Calculated properties

DFT (r2SCAN) predicts that Mn2TaO6 [No. 102] has a net spin moment of 0.00 μB/atom. In the lab, Fe1.5Ge (alloy, Ni2In type, P63/mmc) shows a saturation moment per atom of 0.84 μB. DFT (r2SCAN) gives Fe3Ge2 [No. 166] a net spin moment of 0.00 μB/atom.